Computed values

formula; system; functional; remark; activation barrier relative to the adsorbed reactant [eV]
elementary step RuCl(CO)* + * → Ru(CO)* + Cl* on Ru(0001); -; r2SCAN+rVV10//rev-vdW-DF2; the same calculation in rev-vdW-DF2 missed its lab check; 0.36
the reaction H2* → 2 H* on Mo(110) precovered with 8.0 H per nm²; 1.12 nm² cell; rev-vdW-DF2; "this method missed its lab check on clean surfaces' barriers; it may split as it lands"; 0.06